Calculated properties

amorphous Ga-Zn oxide (Ga:Zn = 5:1), Zn atom (with a share of the trapped electrons; neighbours O at 2.02, 2.02 and 2.03 Å; nearest metal Ga at 2.43 Å; 2.66 Å from the defect) at interstitial H (charge -1; as a hydroxyl; nearest metals Ga at 2.3 Å, Ga at 2.4 Å, Ga at 2.6 Å, Zn at 2.7 Å and Ga at 3.1 Å)
functional: DFT (r2SCAN)
remark: a learned potential made the glass; metals trap two of the electrons
gain of s electrons in the atom's sphere (relative to the same atom without the defect): 0.10

third transition state for cleavage of the Si–O bond in the SiO2 cluster model SiF3-OSiH3 by OH⁻ in aqueous solution, 6 further explicit waters, etchant at 1 mol/L, associative path; at this point: 2 H transfers
functional: ωB97M-V/SMD//B3LYP-D4
Si-O Wiberg bond order (bond to the leaving group): 0.50
intrinsic atomic orbital charge on the central Si: 1.91 e
intrinsic atomic orbital charge on the leaving O: -1.00 e

hydrogen-terminated Si(001) 2×1 surface, band of the Ge-B stretch of BH2 bonded to Ge and Si (mixed with the twist of BH2 bonded to Ge and Si; one mode per cell) at the reacting site after the step BH3(g) + H* → BH2* + H2(g) (at a surface Ge atom next to Si), simulation cell of 2.4 nm²
functional: DFT (PBEsol)
remark: the product may have lower forms
harmonic wavenumber: 615 cm-1

amorphous Ga-Zn oxide (Ga:Zn = 1:5), O atom (neighbours Ga at 1.86 Å (which has 4 O), Zn at 2.00 Å (4 O), Zn at 2.01 Å (4 O), Zn at 2.16 Å (4 O)), defect-free, quenched sample 3, 1 eV broadening, energy scale calibrated to ZnO's measured peak
functional: LAK with a full core hole on r2SCAN geometries
remark: not checked against measurements; a learned potential made the glass
peak cross-section of the O K-edge absorption (1st of 3 peaks): 0.97 Mb
peak cross-section of the O K-edge absorption (2nd of 3 peaks): 0.97 Mb
peak cross-section of the O K-edge absorption (3rd of 3 peaks): 0.53 Mb

(001)-oriented monoclinic ZrO2 after surface hydroxylation (7.5 × 10¹⁴ OH/cm² in bridging sites), surface O atom (bonded to H and 2 Zr, and to Ti of the adsorbate; 0.1 Å above the adsorbate-free surface's top heavy atom) beside the adsorbed product of the step O-H* + Ti(OiPr)4 → O-Ti(OiPr)3* + iPrOH, adsorbed at a surface density of 0.93 × 10¹⁴ per cm²
functional: PBEsol ΔSCF on r2SCAN+rVV10 geometries
remark: its lab check passed, but had no case like this; the product may have lower forms
core-level O 1s binding energy (from the vacuum level of the adsorbate-free surface, calibrated to one measured line): 536.95 eV
core-level O 1s binding-energy shift (relative to the substrate's own line): 1.82 eV

short-circuited TaC(111)/Ga0.67Sc0.33N(0001)/TaC(111) capacitor with a wurtzite film and C-terminated electrodes, 8 cation layers thick, ordered alloy with zigzag minority-cation chains, rock-salt TaC strained to match the film, abrupt single-domain model, interface with the polarization pointing away from it
functional: r2SCAN+rVV10
remark: not checked against measurements
distance from the film's outermost cations to the electrode's first plane: 1.88 Å
buckling of the electrode's first plane: 0.04 Å
Bader charge of the nearer half of the electrode: 2.02 e/nm²
mean Bader charge of the film's outermost N: -1.47 e
greatest height of the film's N beyond its outermost cations: 0.49 Å

thermal ALD of Ru on Ru(10-11) from Ru(tmm)(CO)3, then HCOOH, doses: 10 Pa for 2 s then 100 Pa for 10 s, with 5 s purges, tmm: trimethylenemethane
functional: a mean-field microkinetic model on rev-vdW-DF2 (worse than guessing on published processes)
remark: this model missed its lab check; the model has no sink for the precursor's carbon, so any that stays limits growth; self-limited growth
net Ru growth per cycle (400 °C): 4.4 atoms/nm²

wurtzite AlN, nearest-neighbor Zn(Al)–Be(Al) pair, charge +1, spin 3/2, about Cs symmetry, nucleus: Zn with 4 N at 1.91 to 2.17 Å, part of the defect, 5.13 Å from the atom with the most spin
functional: PBEsol on HSE06 geometries
remark: a lower, rearranged state exists; a state with opposed spins is lower; the ground state is unsure; not a gapped ground state in this method
quadrupole coupling eQVzz/h of ⁶⁷Zn: -37.1 MHz
net spin on the atom (in its Voronoi cell): 0.122 electrons

W transport along the coincidence interface of Cu(111) with β-Si3N4(0001), 9:1 surface unit cells, twist angle 0°, in-plane strain in Si3N4 of -0.3% and -0.3%
functional: RPBE
remark: the same calculation in r2SCAN missed its lab check; an idealized interface
activation energy including any defect formation (along [-101]): 1.73 eV
activation energy including any defect formation (along [1-21]): 1.73 eV

gas-phase dissociation AsMe2(OSiMe3) → AsMe2 + OSiMe3
functional: CCSD(T)//ωB97X-D3(BJ)
remark: not checked against measurements
bond dissociation energy at 0 K: 3.87 eV

bare Ir(111), ordered monolayer of the carboxylic acid C12H25NO2 (R-COOH → RCOO* + ½ H2, R = 11-aminoundecyl), 5.24 molecules per nm², 1 per cell
functional: r2SCAN+rVV10 on rev-vdW-DF2 geometries
remark: not checked against measurements
work function of the uncoated surface: 5.64 eV

two-dimensional WS2 monolayer, one impact of a neutral 25 eV Ar atom, normal incidence, impact line 1.08 Å from a top S atom and 1.12 Å from a W atom 1.6 Å below the top, slab at 0 K
functional: r2SCAN molecular dynamics
remark: not checked against measurements; one trajectory, not a mean
kinetic energy of the reflected Ar: 5.21 eV
share of its energy that the reflected Ar keeps: 20.8 %
exit angle of the reflected Ar (from the normal): 5 degrees
scattering angle of the reflected Ar (from its incident direction): 175 degrees

BCl3 adsorption on GaN(10-10) bearing Ga–OH and N–H terminations, one per top atom, adsorbed without dissociation, 1.01/nm²
functional: ωB97M-V//r2SCAN+rVV10
remark: not checked against measurements; at best metastable, as a reacted form is lower in r2SCAN+rVV10; a bond of the surface opens
adsorption energy (negative if bound): -1.71 eV

C adatom on Zn(0001)
functional: r2SCAN+rVV10
remark: this method missed its lab check on barriers; the adatom is partly embedded, or the surface buckles under it
hopping diffusion barrier in the easiest direction: 0.442 eV

alpha-cristobalite SiO2 (101) surface carrying 4.9 × 10¹⁴ single silanols/cm², band of the O-H stretch of weakly hydrogen-bonded OH bonded to Mg and Si (one mode per cell) at the reacting site after the step Mg-O-H* + HfCl4 → Mg-O-HfCl3* + HCl (earlier: MgCp2 binds at O-H and loses Cp as CpH, then H2O replaces the grafted group's Cp with OH, releasing CpH), simulation cell of 1.6 nm²
functional: rev-vdW-DF2
remark: such values missed their lab check in r2SCAN+rVV10; the product may have lower forms
harmonic wavenumber: 3427 cm-1

reaction Co(Me-amd)2* → Co(CH3NC(CH3)NCH2)(Me-amd)* + H* on Co/Si-terminated CoSi(100) precovered with 10.2 H per nm², 1.56 nm² cell, Me-amd: N,N'-dimethylacetamidinate
functional: optB88-vdW//rev-vdW-DF2
remark: the same calculation in rev-vdW-DF2 missed its lab check on clean surfaces' barriers; the barrier may be far too high, as the path may not begin at the reactant's lowest pose; any barrier to entering the layer is left out
energy of the transition state relative to the gas-phase reactant: -1.14 eV

Ag_6/β-Si3N4(10-10) with surface NH2 and NH densities of 4.5 and 4.5 nm⁻², respectively, minimum-energy configuration found, non-reacted with the surface
functional: rev-vdW-DF2
remark: the same calculation in r2SCAN+rVV10 missed its lab check; may include a change of the surface itself
binding energy per atom against isolated adatoms (positive if bound): 1.23 eV
energy to detach one atom as an isolated adatom: 1.56 eV
energy per atom relative to the bulk metal: 1.00 eV
binding energy per atom against free atoms (positive if bound): 1.77 eV
energy to split into adsorbed clusters of 4 and 2 atoms: 0.20 eV
energy to split into adsorbed clusters of 3 and 3 atoms: 1.05 eV

amorphous In-Ga-Zn oxide (In:Ga:Zn = 3:2:1), Ga atom (bonded to 4 O at 1.83 to 1.89 Å) (the higher in coupling of 2 such), defect-free, quenched sample 7
functional: DFT (r2SCAN)
remark: such values missed their lab check; a learned potential made the glass
quadrupole coupling C_Q of ⁷¹Ga: 16.1 MHz
field-gradient asymmetry η: 0.81

amorphous oxide with a metal composition of In:Ga:Zn = 1:4:1, Ga atom (bonded to 4 O at 1.86 to 1.87 Å), no defects, quench #4
functional: HSE06 on r2SCAN geometries
remark: such values missed their lab check; a learned potential made the glass
quadrupole coupling C_Q of ⁷¹Ga: 11.5 MHz

Hf in P63/mmc, interstitial F, under 1 bar of F2, if no compound forms
functional: RPBE on rescaled r2SCAN geometries
remark: not checked against measurements; beyond the dilute limit, so only a formal value
log10 of the solubility in F atoms per host atom (100 °C): 36.3
log10 of the solubility in F atoms per host atom (400 °C): 18.3
log10 of the solubility in F atoms per host atom (800 °C): 10.0

HfZrO4 in #7, nearest-neighbor V(O)–Si(Hf) pair, polar orthorhombic phase, Hf and Zr in alternate (001) planes, charge -1, spin 1/2, on the O site with 2 Hf and 1 Zr at a mean 2.11 Å, about C1 symmetry, nucleus: Si with 2 O at 1.72 to 1.73 Å, part of the defect and with the most spin
functional: DD-PBE0 on HSE06 geometries
remark: the isotropic part lacks core polarization
isotropic ²⁹Si hyperfine coupling a: -591 MHz
axial ²⁹Si hyperfine coupling b (A∥ = a + 2b): -56.2 MHz

V_O with NH added, near the amorphous HfO2/amorphous SiO2 interface, at a depth of 0.3 Å in amorphous HfO2 from interface 1
functional: hybrid DFT (HSE06)
remark: one site in one model; the glass itself may hold the carrier; includes a wider rearrangement of the stack; this method missed its lab check
transition level above valence band of amorphous HfO2 (0/-2): 4.63 eV

In-Ga-O in the amorphous phase (In:Ga at. ratio 1:1), O atom (neighbours Ga at 1.88 Å (which has 5 O), Ga at 1.92 Å (3 O), In at 2.08 Å (5 O); 3.23 Å from the defect) at an O vacancy with one H 3.2 Å away (charge -1; as H on metal; the missing O was bonded to 1 In and 2 Ga; the metals nearest to the vacant site are In at 1.7 Å, Ga at 1.7 Å, Ga at 2.2 Å, Ga at 2.6 Å and Ga at 3.5 Å)
functional: LAK on r2SCAN geometries
remark: such values missed their lab check; a learned potential made the glass; metals trap two of the electrons, and in HSE06 such forms are almost never as stable as charge +1; includes a lasting rearrangement of the glass
quadrupole coupling C_Q of ¹⁷O: 4.28 MHz
field-gradient asymmetry η: 0.45

Ge(100)-(2×1), with one OH and one H on each dimer, and every OH on the same side of the row, etch step (*Ge)2(*GeH)Ge(OH) + HF(g) + H2O(g) → (*Ge)2GeF(OH) + *GeH2 + H2O(g) (HF breaking the Ge-Ge dimer bond, with H2O as the proton's relay), at the Ge that starts bonded to O at 1.80, Ge at 2.44, Ge at 2.45 and Ge at 2.51 Å, whose 2.51 Å bond breaks, 1.28 nm² cell
functional: HSE06-D3(BJ)//r2SCAN+rVV10
remark: its k-points omit Γ, so the gap may be too wide
calculated gap of the thin slab with its surface states (before the step): 1.77 eV
highest occupied level of the slab (before the step, relative to vacuum): -5.32 eV
lowest unoccupied level of the slab (before the step, relative to vacuum): -3.55 eV
calculated gap of the thin slab with its surface states (at the transition state): 1.65 eV
calculated gap of the thin slab with its surface states (after the step, with any gaseous product gone): 1.86 eV
highest occupied level of the slab (after the step, with any gaseous product gone, relative to vacuum): -5.36 eV